DFT results

C14H32MgN10O16 [P-1, triclinic] | r2SCAN+SOC | valence spin splitting: 0.00 meV | valence spin splitting coefficient α: 0.00 eV Å | conduction spin splitting: 0.00 meV | conduction spin splitting coefficient α: 0.00 eV Å
Ti2FePdPt2Al2 [P-4m2, tetragonal] | DFT (r2SCAN) | sizes of spin moments (with spin-orbit coupling, Fe): 2.24 μB
LiBi2PaO6 [P21/c, monoclinic] | DFT (r2SCAN) | energy above hull: 85 meV/atom | cohesive energy: 5.22 eV/atom | density: 7.91 g/cm³ | formation energy with spin-orbit coupling: -2.188 eV/atom
Ti2RhIr [Cmmm, orthorhombic] | DFT (r2SCAN) | field gradient Vzz (Ti): -1.39 ×10²¹ V/m² | field gradient's asymmetry (Ti): 0.78 | quadrupole coupling size (Ti): 8.33 MHz | highest NQR line (Ti): 1.67 MHz | field gradient Vzz (Rh): 3.05 ×10²¹ V/m² | field gradient's asymmetry (Rh): 0.42
CeNiV2O8 [P-3m1, trigonal] | r2SCAN+U | site moments (Ni): 1.70 μB
Pd12SiBi3 [P4/mmm, tetragonal] | DFT (r2SCAN) | absorption of a small sphere in water (400 to 700 nm): 13 μm²/μm³ | absorption of a small sphere in water (700 to 1350 nm): 3.4 μm²/μm³
Sc4Ni5Zn [P4/mmm, tetragonal] | DFT (r2SCAN) | states at the Fermi level per eV per atom of its element (Sc 3d): 0.49 | states at the Fermi level per eV per atom of its element (Ni 3d): 0.43 | states at the Fermi level per eV per atom of its element (Zn 3d): 0.005
LaAgZn2 [Pnma, orthorhombic] | DFT (r2SCAN) | electrons per atom (filled shells, Zn 3d): 9.9 | band centre from the Fermi level (filled shells, Zn 3d): -7.32 eV
BGGSe [C2/c, monoclinic] | r2SCAN+SOC | valence spin splitting: 0.00 meV | valence spin splitting coefficient α: 0.00 eV Å | conduction spin splitting: 0.00 meV | conduction spin splitting coefficient α: 0.00 eV Å
ScMgIr4Ga2 [P4/mmm, tetragonal] | DFT (r2SCAN) | mean Bader basin volume (Sc): 8.7 Å³ | mean Bader basin volume (Mg): 4.6 Å³ | mean Bader basin volume (Ir): 20.3 Å³ | mean Bader basin volume (Ga): 10.8 Å³
Pd12Pt3Zn [P4/mmm] | DFT (r2SCAN) | mean Bader charge (Pd): 0.01 e | mean Bader charge (Pt): -0.22 e | mean Bader charge (Zn): 0.58 e
Ca2PdCu3As4 [P-4m2, tetragonal] | DFT (r2SCAN) | plasma frequency: 4.20 eV | rms Fermi velocity: 5.74 ×10⁵ m/s | resistivity times mean free path: 17.8 ×10⁻¹⁶ Ω m² | lowest plasma frequency: 3.41 eV | highest plasma frequency: 4.54 eV | resistivity times mean free path along best axis: 15.9 ×10⁻¹⁶ Ω m²
Sc6C2I11 [P-1, triclinic] | r2SCAN+rVV10 | net moment: 0.00 μB/atom
ZrFeRhAl [F-43m] | DFT (r2SCAN) | mean Bader basin volume (Zr): 12.3 Å³ | mean Bader basin volume (Fe): 15.9 Å³ | mean Bader basin volume (Rh): 22.5 Å³ | mean Bader basin volume (Al): 8.3 Å³
CaLa5S8 [I-4, tetragonal] | DFT (r2SCAN) | nearest neighbours (Ca–S): 2.89 Å | nearest neighbours (La–S): 2.92 Å
Ca4Mg3Al [P4/mmm, tetragonal] | DFT (r2SCAN) | bulk modulus: 29 GPa